{"compound": "ScMo", "space_group": "Imma", "method": "DFT-r2SCAN", "reflectivity at 450 nm [%]": 56, "reflectivity at 550 nm [%]": 52, "reflectivity at 633 nm [%]": 52, "reflectivity at 650 nm [%]": 52}
{"compound": "Mg3PtAl3Ge2", "space_group": "P-62m", "method": "DFT-r2SCAN", "partial DOS of Pt 5d states at E_F per eV and Pt atom": 0.042, "partial DOS of Al 3p states at E_F per eV and Al atom": 0.18, "partial DOS of Ge 4s states at E_F per eV and Ge atom": 0.008, "partial DOS of Ge 4p states at E_F per eV and Ge atom": 0.37}